DFT-PBE gives Ir3PtRu2Si3 (#38) a density of states within about 0.2 eV of the Fermi level of 0.769 states/eV per atom.
DFT (LDA) gives SiZr (#225) (at the lattice parameters of ZrAs) a density of states within about 0.2 eV of the Fermi level of 0.251 states/eV per atom, a mean Fermi velocity of 4.458 10⁵ m/s, a shear modulus (Hill average) of 47.96 GPa, a Young's modulus (Hill average) of 125.9 GPa, an elastic constant C11 of 268.6 GPa and an elastic constant C12 of 33.10 GPa.
optB86b-vdW gives RhSi (#14) (remark: doubtful: the average over energy may be far from the value at the Fermi level itself, and can even change the other way) a density of states within about 0.2 eV of the Fermi level of 0.098 states/eV per atom.
DFT-PBEsol gives CoNiRu (#11) ((100) biaxial strain, ε = +0.5%) a density of states within about 0.2 eV of the Fermi level of 1.444 states/eV per atom, a spin polarisation near the Fermi level of -16.63 %, a largest spin moment on one atom of 1.090 μB, an energy relative to the unstrained cell of 0.865 meV/atom and a mean in-plane stress, positive in tension of 2.399 GPa.
optB88-vdW gives VS2 (P-3m1) a density of states within about 0.2 eV of the Fermi level of 0.780 states/eV per atom, a mean Fermi velocity of 2.913 10⁵ m/s, a shear modulus (Hill average) of 35.80 GPa, a Young's modulus (Hill average) of 86.84 GPa, an elastic constant C11 of 174.6 GPa and an elastic constant C12 of 31.32 GPa.
DFT-PBE predicts that face-centered cubic Au (at a pressure of 8 GPa) has a density of states within about 0.2 eV of the Fermi level of 0.281 states/eV per atom, a mean Fermi velocity of 13.53 10⁵ m/s, a Drude plasma energy (mean over directions) of 8.979 eV and a resistivity times mean free path, ρλ (mean over directions) of 8.364 10⁻¹⁶ Ω m². Experimentally, Au (Fm-3m) at ambient pressure has a plasma energy of 9.1 eV (Drude plasma energy).
DFT-PBE predicts that AgCuNi4Sn2 (#166) (ε_[1-100] = +1.6%, uniaxial) has a density of states within about 0.2 eV of the Fermi level of 0.575 states/eV per atom, an energy relative to the unstrained cell of 0.477 meV/atom and a uniaxial stress, positive in tension of 0.493 GPa.
MS2 gives As4GeRb2Zn3 (#21) ((001) biaxial strain, ε = +1%) (remark: doubtful) a density of states within about 0.2 eV of the Fermi level of 0.096 states/eV per atom.
PBE+D3(BJ) predicts that WTiS2Se2 (P-6m2) (on the lattice of WNbS2Se2) has a density of states within about 0.2 eV of the Fermi level of 0.207 states/eV per atom.
DFT (LDA) predicts that NbMo2Si6 (C2/m) has a density of states within about 0.2 eV of the Fermi level of 0.273 states/eV per atom.
r2SCAN+rVV10 predicts that SSe3V2 (#156) (+2% (0001) biaxial strain, out-of-plane dimension fixed) has a density of states within about 0.2 eV of the Fermi level of 0.146 states/eV per atom, a spin polarisation near the Fermi level of 3.77 % and a largest spin moment on one atom of 1.107 μB.
revTPSS gives rock-salt CdTe (#225) (ε_[110] = -1.5%, uniaxial) a density of states within about 0.2 eV of the Fermi level of 0.388 states/eV per atom and a mean Fermi velocity of 5.324 10⁵ m/s.
revPBE predicts that δ-WN (P-6m2) (-1% biaxial strain in the (11-20) plane) has a density of states within about 0.2 eV of the Fermi level of 0.515 states/eV per atom, a mean Fermi velocity of 6.970 10⁵ m/s, an energy relative to the unstrained cell of 4.808 meV/atom and a mean in-plane stress, positive in tension of -7.638 GPa.
PBE+SOC gives Ag3Zn (#221) (remark: doubtful) a density of states within about 0.2 eV of the Fermi level of 0.266 states/eV per atom and a mean Fermi velocity of 11.82 10⁵ m/s.
DFT-PBE predicts that BaCaNb2O6 (#99) has a density of states within about 0.2 eV of the Fermi level of 0.257 states/eV per atom.
DFT-PBE gives hexagonal GeSb2Te4 (R-3m) (+5.4% shear strain between [11-20] and [1-100]) a density of states within about 0.2 eV of the Fermi level of 0.380 states/eV per atom, an energy relative to the unstrained cell of 4.417 meV/atom and a shear stress of 0.758 GPa.